First-principles data

We ran r²SCAN on Zn3As2Se6 (I-43m) and found that its volumetric mass density is 4.55 g/cc, its E_hull (compound itself excluded from the hull) is 19 meV atom⁻¹ and its cohesive energy is 2.81 eV/atom.
When orthorhombic Ti2B2C (Cmcm, No. 63) is calculated with r²SCAN, the volumetric mass density is 4.89 g/cc, the E_hull (compound itself excluded from the hull) is 190 meV atom⁻¹, the cohesive energy is 6.74 eV/atom and the density of states at the Fermi level is 0.19 per eV per atom.
When CoSn3F3 (R3m) is calculated with r2SCAN+rVV10, the volumetric mass density is 6.49 g/cc, the E_hull (compound itself excluded from the hull) is 11 meV atom⁻¹ and the cohesive energy is 4.10 eV/atom.
When NaLa2BiSeS (R3m) is calculated with rev-vdW-DF2, the volumetric mass density is 5.31 g/cc and the E_hull (compound itself excluded from the hull) is 91 meV atom⁻¹.
When cubic LiCo4FeO8 (F-43m, No. 216) is calculated with r2SCAN+U, the volumetric mass density is 5.47 g/cc and the E_hull (compound itself excluded from the hull) is -14 meV atom⁻¹.
We ran r²SCAN on orthorhombic NaAgAs2 (Pna21, No. 33) and found that its volumetric mass density is 5.17 g/cc, its E_hull (compound itself excluded from the hull) is 81 meV atom⁻¹ and its cohesive energy is 2.63 eV/atom.
When monoclinic Cu6Ge19O32 (P2/m, No. 10) is calculated with r²SCAN, the volumetric mass density is 6.52 g/cc, the E_hull (compound itself excluded from the hull) is 59 meV atom⁻¹, the cohesive energy is 4.77 eV/atom and the density of states at the Fermi level is 0.07 per eV per atom.
When tetragonal Y3Si6N11 (P4bm, No. 100) is calculated with r²SCAN, the volumetric mass density is 4.12 g/cc, the E_hull (compound itself excluded from the hull) is -44 meV atom⁻¹ and the cohesive energy is 6.19 eV/atom.
We ran r2SCAN+rVV10 on monoclinic (NF3)2·HF (C2, No. 5) and found that its volumetric mass density is 2.13 g/cc, its E_hull (compound itself excluded from the hull) is 38 meV atom⁻¹ and its cohesive energy is 2.57 eV/atom.
When orthorhombic TlAlO3 (Pnma, No. 62) is calculated with r²SCAN, the volumetric mass density is 8.98 g/cc, the E_hull (compound itself excluded from the hull) is 48 meV atom⁻¹ and the cohesive energy is 4.84 eV/atom.
When rhombohedral CoBe4B (R3m, No. 160) is calculated with r²SCAN, the volumetric mass density is 4.01 g/cc and the cohesive energy is 4.57 eV/atom.
We ran r2SCAN+rVV10 on InAs (R3m) and found that its volumetric mass density is 5.60 g/cc, its E_hull (compound itself excluded from the hull) is 5 meV atom⁻¹ and its cohesive energy is 3.21 eV/atom. Measurements on InAs (F-43m) find a density of 5.66 g/cm³ (300 K) and a cohesive energy of 130 kcal/mol.
When BaNd2BeO5 (I4/mcm) is calculated with r²SCAN, the volumetric mass density is 7.07 g/cc and the E_hull (compound itself excluded from the hull) is 31 meV atom⁻¹.
We ran r²SCAN on orthorhombic AgMg4ScS6 (Fddd, No. 70) and found that its volumetric mass density is 3.37 g/cc and its cohesive energy is 4.18 eV/atom.
When tetragonal AgCu2TaTe4 (P-42m, No. 111) is calculated with r²SCAN, the volumetric mass density is 6.72 g/cc, the E_hull (compound itself excluded from the hull) is -5 meV atom⁻¹ and the cohesive energy is 3.78 eV/atom.
We ran r²SCAN on monoclinic HfW2O8 (P2, No. 3) and found that its volumetric mass density is 7.93 g/cc, its E_hull (compound itself excluded from the hull) is 56 meV atom⁻¹ and its cohesive energy is 6.76 eV/atom.